First-principles data

crystal; symmetry; case; method; calculated absolute difference between the G0W0 band gap and 0.8 eV [eV]
hexagonal Ge2Sb2Te5; P-3m1; start: r²SCAN; derived from G0W0@r²SCAN; 0.19